First-principles data

- PdAu2Sn2Sb2 [C2/m]: DFT-r2SCAN electric field gradient Vzz at Sb 9.30 ×10²¹ V/m², quadrupole asymmetry parameter for antimony 0.11, abs(CQ) for Sb 122 MHz, highest zero-field quadrupole resonance frequency of the Sb nuclei 36.5 MHz
- Ba2Pd4AgBi3 intermetallic [#115]: r2SCAN+rVV10 average QTAIM atomic volume of Ba 26.6 Å³, average QTAIM atomic volume of Pd 23.0 Å³, average QTAIM atomic volume of Ag 21.7 Å³, average QTAIM atomic volume of Bi 27.8 Å³
- Sr3ZnIn3 intermetallic [#12]: DFT-r2SCAN Zn 3d PDOS per atom integrated over occupied states 10, occupied Zn 3d band center relative to the Fermi level -7.19 eV, In 5s PDOS per atom integrated over occupied states 1.5, occupied In 5s band center relative to the Fermi level -5.23 eV, In 5p PDOS per atom integrated over occupied states 3.0, occupied In 5p band center relative to the Fermi level -1.40 eV
- LiY2FeO6 [R-3]: r2SCAN+U m* of holes parallel to the (001) plane 2.7 m_e, c-axis hole mass mh,c 0.69 m_e
- strontium bismuth indium oxide (SrBiIn2O6) [#146]: DFT-r2SCAN energy separation to the next valence band of the same spin 0.95 eV
- YMg14Zr [Pm]: DFT-r2SCAN mean Bader effective charge QB of Y 0.95 e, mean Bader effective charge QB of Mg 0.26 e, mean Bader effective charge QB of Zr -4.59 e
- Zr2PtAu [P21/m]: DFT-r2SCAN B0 160 GPa
- calcium germanide (CaGe3) [#166]: DFT-r2SCAN color coordinate L* 87, CIELAB red-green coordinate a* 1, CIELAB yellow-blue coordinate b* 3, CIELAB chroma C* 3
- KHfH2Cl8 [P-1]: r2SCAN+rVV10 shifted to the HSE06 gap RI at 589 nm (17° from the c axis) 1.70, refractive index at 589 nm for light polarized at 21° to b 1.80, index of refraction at 31° to the a-axis for a wavelength of 589 nm 2.68
- BiMoO4Cl [#12]: DFT-r2SCAN O 2p PDOS per atom integrated over occupied states 4.8, occupied O 2p band centre relative to the VBM -2.33 eV, Cl 3p PDOS per atom integrated over occupied states 5.5, occupied Cl 3p band centre relative to the VBM -0.99 eV
- CsZnPO4 [#33]: DFT-r2SCAN electron density-of-states effective mass 0.46 m_e, Nc at 300 K 7.9e+18 cm^-3, splitting between the lowest and second-lowest conduction bands 1.50 eV, mh 25 m_e, mh* (DOS) 15 m_e, effective valence band density of states (300 K) 1.5e+21 cm^-3
- Ti4W2C3P3 [#15]: DFT-r2SCAN ε″ (interband, 0.5 eV) 51, ε″ (interband, 0.75 eV) 40, ε″ (interband, 1 eV) 34, ε″ (interband, 1.25 eV) 31, ε″ (interband, 1.5 eV) 26, ε″ (interband, 2 eV) 21